DFT results

We ran AM05 on Mn<sub>3</sub>Al<sub>2</sub>Hf (P4/mmm, tetragonal) (+5.4% [100]/[001] shear strain) and found that its net magnetization is 1.2 μB per atom.
We ran B3LYP on NiSnO<sub>3</sub> (nickel stannate) (R-3, rhombohedral) and found that its net magnetization is 0.4 μB per atom.
When VMgO<sub>2</sub> (C2/m, monoclinic) (+2% axial strain in the [100] direction) is calculated with WC, the net magnetization is 0.0 μB per atom.
When In<sub>3</sub>VNb<sub>2</sub>Hf<sub>6</sub> (Cmmm, orthorhombic) is calculated with optPBE-vdW, the net magnetization is 0.1 μB per atom.
When CuAu<sub>2</sub>Ti (P4/mmm, tetragonal) is calculated with HSE06, the net magnetization is 0.3 μB per atom.
We ran r²SCANh on InMnAgTe<sub>3</sub> (P1, triclinic) (+1.5% (100) biaxial strain) and found that its net magnetization is 0.0 μB per atom.
When In<sub>2</sub>AlCo<sub>4</sub>Ge (Pmmm, orthorhombic) is calculated with r²SCAN, the net magnetization is 0.3 μB per atom.
We ran MGGAC on RbBaAgVSe4 (I-4) and found that its net magnetization is 0.1 μB per atom.
We ran PBEsol on PdCo<sub>5</sub> (P-3m1, trigonal) (pressure: 5 GPa) and found that its net magnetization is 1.4 μB per atom.
We ran LDA on Ga<sub>3</sub>Co<sub>6</sub>NbTa<sub>2</sub> (Immm, orthorhombic) and found that its net magnetization is 0.4 μB per atom.
We ran WC on WFeF<sub>6</sub> (Fm-3m, cubic) (remark: doubtful: the run may have ended in a false, metastable or unconverged electronic or spin state) and found that its net magnetization is 0.7 μB per atom.
When CoFe<sub>2</sub> (I4/mmm, tetragonal) (pressure: 12 GPa) is calculated with PBEsol, the net magnetization is 2.3 μB per atom.